Simulation summary

first transition state in the aqueous cleavage of the Si-O bond of Si(OH)F2-OSiH3 (a cluster model of SiO2) by water (helped by NH4⁺), 3 further explicit waters, etchant at 1 mol/L, associative path; at this point: Si-O forms | ωB97M-V/SMD//B3LYP-D4 | Si-O Wiberg bond order (bond to the leaving group) 0.73 | intrinsic atomic orbital charge on the central Si 2.00 e | intrinsic atomic orbital charge on the leaving O -1.02 e | Si-O Wiberg bond order (forming bond) 0.25
intermediate in the aqueous cleavage of the Si-O bond of SiF-O at a corner of the cube Si8O12, whose other corners bear H (a cluster model of SiO2) by H3PO4, 3 further explicit waters, etchant at 1 mol/L, associative path; at this point: adduct | ωB97M-V/SMD//B3LYP-D4 | Si-O Wiberg bond order (bond to the leaving group) 0.67 | intrinsic atomic orbital charge on the central Si 1.89 e | intrinsic atomic orbital charge on the leaving O -0.99 e
third transition state in the aqueous cleavage of the Si-O bond of Si(OSiH3)(OH)2-OSiH3 (a cluster model of SiO2) by HF with acetic acid, 3 further explicit waters, etchant at 1 mol/L, its parts already together, associative path; at this point: Si-O breaks | ωB97M-V/SMD//B3LYP-D4 | Si-O Wiberg bond order (bond to the leaving group) 0.20 | intrinsic atomic orbital charge on the central Si 1.95 e | intrinsic atomic orbital charge on the leaving O -0.87 e
the second intermediate in the aqueous cleavage of the Si-O bond of Si(OH)3-OSi(OH)3 (a cluster model of SiO2) by H3PO4, 3 further explicit waters, etchant at 1 mol/L, associative path; at this point: adduct | ωB97M-V/SMD//B3LYP-D4 | Si-O Wiberg bond order (bond to the leaving group) 0.38 | intrinsic atomic orbital charge on the central Si 1.89 e | intrinsic atomic orbital charge on the leaving O -0.85 e
the third transition state in the aqueous cleavage of the Si-O bond of Si(OSiH3)3-OH (a cluster model of SiO2) by NH2O⁻, 3 further explicit waters, etchant at 1 mol/L, associative path; at this point: Si-O breaks and H transfer | ωB97M-V/SMD//B3LYP-D4 | Si-O Wiberg bond order (bond to the leaving group) 0.40 | intrinsic atomic orbital charge on the central Si 1.78 e | intrinsic atomic orbital charge on the leaving O -0.79 e
1st intermediate of aq. Si-O cleavage by HF (SiF₃-OSiF₃, cluster model for SiO₂), 3 further explicit waters, etchant at 1 mol/L, associative path; at this point: adduct | ωB97M-V/SMD//B3LYP-D4 | Si-O Wiberg bond order (bond to the leaving group) 0.63 | intrinsic atomic orbital charge on the central Si 2.07 e | intrinsic atomic orbital charge on the leaving O -1.02 e
first transition state in the aqueous cleavage of the Si-O bond of Si(OH)3-OZr(OH)3 (a cluster model of a silicate of Zr) by water, 3 further explicit waters, in pure water, associative path; at this point: Si-O forms and H transfer | ωB97M-V/SMD//B3LYP-D4 | Si-O Wiberg bond order (bond to the leaving group) 0.61 | intrinsic atomic orbital charge on the central Si 1.88 e | intrinsic atomic orbital charge on the leaving O -0.86 e | Si-O Wiberg bond order (forming bond) 0.41
first transition state in the aqueous cleavage of the Si-O bond of Si(OSiH3)3-OH (a cluster model of SiO2) by H2O2 (keeping its O-O bond), 3 further explicit waters, etchant at 1 mol/L, associative path; at this point: Si-O forms and 3 H transfers | ωB97M-V/SMD//B3LYP-D4 | Si-O Wiberg bond order (bond to the leaving group) 0.68 | intrinsic atomic orbital charge on the central Si 1.85 e | intrinsic atomic orbital charge on the leaving O -0.86 e | Si-O Wiberg bond order (forming bond) 0.46
third transition state in the aqueous cleavage of the Si-O bond of Si(OH)3-OCH3 (a cluster model of deposited SiO2) by water, 3 further explicit waters, in pure water, associative path; at this point: Si-O breaks | ωB97M-V/SMD//B3LYP-D4 | Si-O Wiberg bond order (bond to the leaving group) 0.18 | intrinsic atomic orbital charge on the central Si 1.92 e | intrinsic atomic orbital charge on the leaving O -0.60 e
second transition state in the aqueous cleavage of the Si-O bond of Si(OH)3-OSi(OH)3 (a cluster model of SiO2) by acid hydrolysis with H3O⁺, 4 further explicit waters, etchant at 1 mol/L, associative path; at this point: H transfer | ωB97M-V/SMD//B3LYP-D4 | Si-O Wiberg bond order (bond to the leaving group) 0.44 | intrinsic atomic orbital charge on the central Si 1.89 e | intrinsic atomic orbital charge on the leaving O -0.90 e
the first intermediate in the aqueous cleavage of the Si-O bond of Si(OH)2F-OSiH3 (a cluster model of SiO2) by acid hydrolysis with H3O⁺, 3 further explicit waters, etchant at 1 mol/L, associative path; at this point: adduct | ωB97M-V/SMD//B3LYP-D4 | Si-O Wiberg bond order (bond to the leaving group) 0.69 | intrinsic atomic orbital charge on the central Si 1.94 e | intrinsic atomic orbital charge on the leaving O -1.02 e
third transition state in the aqueous cleavage of the Si-O bond of SiF3-OSi(OH)2F (a cluster model of SiO2) by water, 3 further explicit waters, in pure water, associative path; at this point: H transfer | ωB97M-V/SMD//B3LYP-D4 | Si-O Wiberg bond order (bond to the leaving group) 0.39 | intrinsic atomic orbital charge on the central Si 2.03 e | intrinsic atomic orbital charge on the leaving O -0.91 e